DFT results

Compound & Symmetry & Method & Lowest Γ-point phonon frequency excluding acoustic modes (imaginary reported as negative) [cm^-1] \\
\hline
Mg$_5$NiIn & P4/mmm & MACE-MPA-0 (machine-learned potential) & 92.44 \\
VNiCl4I2 & C2/m & rVV10 & 42.57 \\
InMgSb & R3m & PET-OMAD-S (machine-learned potential) & 54.66 \\
Ta3Nb4 & I4/mmm & r²SCAN & 37.09 \\
Ba$_2$PtPdGe$_4$ & Amm2 & MACE-MPA-0 (machine-learned potential) & 23.96 \\
MgCaLi$_{2}$I$_{6}$ & R3, No. 146 & r²SCAN & 45.01 \\
K$_3$Tl$_2$AuO$_2$Te & P$\bar{4}$m2 & r2SCAN+D3(BJ)-ATM & -126.6 \\
InSnAs & I4mm & r²SCAN & 16.98 \\